DFT results

Rb3Nb2O6 (No. 139); r2SCAN meta-GGA; V/N 17.1 A^3/atom
K2CuP (No. 63); r2SCAN+rVV10; pressure derivative of the average refractive index (dn/dP) 22.57 10⁻³ per GPa; max. stress optical coefficient (SOC) 99.06 per TPa; maximum M_2 (longitudinal acoustic mode) 183.4 10⁻¹⁵ s³/kg; largest Brillouin scattering figure of merit n⁷p²/ρv 715.7 10⁻⁹ m² s/kg
GaTeCl (No. 58); r2SCAN meta-GGA; mass per unit volume 4.27 g cm⁻³; formation energy ΔE_cp relative to the most competing phases -52 meV per atom; atomization energy per atom 3.00 eV atom⁻¹; vs measured: GaTeCl (phase not stated): density = 4.17 g/cm³
Na2CuP (Cmcm); r2SCAN+rVV10; lowest zone-centre optical mode frequency 109 cm-1; max. Gamma-point phonon frequency (incl. LO/TO splitting) 400 cm-1
Nd2Ti4O11 (No. 15); HSE06 hybrid DFT (remark: 4f levels left out); calculated E_g 4.89 eV
BaAg2O4 (No. 88); r2SCAN, of the electrons alone, at long wavelengths; refractive index n 2.650; double refraction 0.573
SnF2 (tin difluoride) (No. 90); r2SCAN meta-GGA; calculated E_g 3.00 eV
Zr2CO (No. 166); phonons alone in PBEsol, at 300 K; electron MFP at 300 K 8.0 nm
SrAlGeH (No. 156); HSE06 hybrid DFT; calculated minimum direct energy gap 1.80 eV; mass per unit volume 4.03 g cm⁻³; formation energy ΔE_cp relative to the most competing phases -61 meV per atom
beta-tetraphosphorus pentasulfide; r2SCAN meta-GGA; r2SCAN electronic dielectric constant 5.47
Zr2Te3I (No. 156); rev-vdW-DF2; formation energy from the elements -0.89 eV atom⁻¹
delafossite copper aluminum dioxide (No. 166); r2SCAN meta-GGA; r2SCAN harmonic volumetric specific heat at 298 K 2.93 MJ/(m³·K)
RbLaO2 (No. 166); r2SCAN meta-GGA; ε_inf 3.53; min. optical phonon freq. 63 cm-1; highest phonon frequency 474 cm-1
TlAlF4 (thallium tetrafluoroaluminate) (No. 140); r2SCAN meta-GGA; formation energy from the elements -3.26 eV atom⁻¹
SrCuGe (No. 187); r2SCAN meta-GGA; formation energy from the elements -0.47 eV atom⁻¹
Pb5Ta4O15 (No. 166); HSE06 hybrid DFT; total magnetic moment per atom 0.00 μB/atom